First-principles data

[r2SCANh] Ga14 Ge1 N16 Zn1 (P-4m2, no. 115): calculated energy band gap = 2.61 eV
[r²SCAN] C1 Dy2 N2 O2 (P-3m1, no. 164): bulk modulus B = 135 GPa
[r²SCAN] SnGe2 (Imm2), dilute Si solute: enthalpy of solution of Si substituting for Ge = 0.08 eV, enthalpy of solution of Si substituting for Ge at the solubility limit = 0.08 eV, relaxation volume of Si on the Ge site = -4.3 Å^3
[r²SCAN] Cu2IBr3 (Imm2) (remark: the magnetic order is undecided): net spin moment = 0.00 μB/atom